{"compound": "ZB gallium arsenide", "system": "boron substitutional on gallium paired with the arsenic vacancy, charge 0, spin 1/2, about Cs symmetry, nucleus: As with 4 Ga at 2.45 to 2.46 Å, 5.87 Å from the atom with the most spin", "method": "hybrid DFT (HSE06)", "remark": "this charge is never the stable one", "quadrupole coupling constant e²qQ/h of ⁷⁵As [MHz]": 9.18, "asymmetry parameter of the electric-field-gradient (EFG) tensor": 0.10, "spin density integrated over the atom's Voronoi cell [electrons]": 0.020, "net s-electron spin within the atom's projector augmented-wave sphere [electrons]": 0.003, "net p-electron spin within the atom's projector augmented-wave sphere [electrons]": 0.009}